DFT results

amorphous InGaO_x (In/Ga = 1/2), O atom (of a hydroxyl; neighbours Ga at 2.08 Å (which has 5 O), Ga at 2.13 Å (5 O), In at 2.20 Å (6 O); H at 1.000 Å; 1.0 Å from the defect) at interstitial H (charge +1; as a hydroxyl; nearest metals In at 2.5 Å, In at 2.5 Å, In at 2.7 Å, Ga at 2.7 Å and Ga at 2.7 Å)
functional: HSE06 on r2SCAN geometries
remark: such values missed their lab check; a learned potential made the glass
¹⁷O quadrupole coupling constant (C_Q): -4.84 MHz
EFG asymmetry parameter η: 0.54

amorphous multicomponent oxide with In, Ga and Zn cations in a mole ratio of 5:1:6, O atom (bonded to 2 In and 2 Zn; 2.63 Å from the defect) at interstitial H (charge -1; as H on metal; nearest metals Zn at 1.7 Å, In at 1.9 Å, Zn at 2.2 Å, Zn at 3.3 Å and Zn at 3.3 Å)
functional: HSE06 on r2SCAN geometries
remark: such values missed their lab check; a learned potential made the glass; usually not the lowest form at this charge
¹⁷O quadrupole coupling constant (C_Q): 2.30 MHz

amorphous GaZnO_x (Ga/Zn = 1/5), O atom (bonded to 1 Ga and 3 Zn; 2.99 Å from the defect) at an O vacancy (charge +2; the missing O was bonded to 1 Ga and 3 Zn; nearest metals Zn at 2.2 Å, Zn at 2.4 Å, Zn at 2.8 Å, Ga at 2.9 Å and Ga at 3.1 Å)
functional: HSE06 on r2SCAN geometries
remark: such values missed their lab check; a learned potential made the glass; includes a lasting rearrangement of the glass
¹⁷O quadrupole coupling constant (C_Q): 4.08 MHz

amorphous InZnO_x (In/Zn = 1/2), O atom (bonded to 4 In; 2.61 Å from the defect) at interstitial H (charge +1; as a hydroxyl; nearest metals Zn at 2.2 Å, Zn at 2.5 Å, In at 2.6 Å, In at 2.6 Å and In at 2.8 Å)
functional: LAK on r2SCAN geometries
remark: such values missed their lab check; a learned potential made the glass
¹⁷O quadrupole coupling constant (C_Q): 1.34 MHz

amorphous InGaO_x (In/Ga = 1/5), O atom (bonded to 3 Ga; 3.56 Å from the defect) at interstitial H (charge +1; as a hydroxyl; nearest metals Ga at 2.3 Å, Ga at 2.5 Å, Ga at 2.6 Å, Ga at 3.0 Å and Ga at 3.2 Å)
functional: HSE06 on r2SCAN geometries
remark: such values missed their lab check; a learned potential made the glass
¹⁷O quadrupole coupling constant (C_Q): 5.77 MHz

amorphous Ga-Zn oxide (Ga:Zn = 2:1), O atom (bonded to 2 Ga and 1 Zn; 2.90 Å from the defect) at an O vacancy (charge +2; the missing O was bonded to 2 Ga and 1 Zn; nearest metals Ga at 2.1 Å, Zn at 2.1 Å, Ga at 2.5 Å, Zn at 2.8 Å and Ga at 3.1 Å)
functional: DFT (r2SCAN)
remark: such values missed their lab check; a learned potential made the glass; includes a lasting rearrangement of the glass
¹⁷O quadrupole coupling constant (C_Q): 4.18 MHz
EFG asymmetry parameter η: 0.48

amorphous In-Ga-Zn oxide (In:Ga:Zn = 1:4:1), O atom (bonded to 1 In and 2 Ga at 1.82 to 2.22 Å), defect-free, quenched sample 4
functional: DFT (r2SCAN)
remark: such values missed their lab check; a learned potential made the glass
¹⁷O quadrupole coupling constant (C_Q): 4.29 MHz
EFG asymmetry parameter η: 0.62

a-InGaZnO₄, O atom (bonded to 1 In and 2 Ga; 2.96 Å from the defect) at an O vacancy holding one H (charge -1; as H on metal; the missing O was bonded to 1 In, 2 Ga and 1 Zn; nearest metals Zn at 1.9 Å, Ga at 1.9 Å, In at 2.5 Å, Ga at 2.9 Å and Ga at 3.1 Å)
functional: LAK on r2SCAN geometries
remark: such values missed their lab check; a learned potential made the glass; it may ionize in a larger cell; metals trap two of the electrons, and in HSE06 such forms are almost never as stable as charge +1; includes a lasting rearrangement of the glass
¹⁷O quadrupole coupling constant (C_Q): 5.33 MHz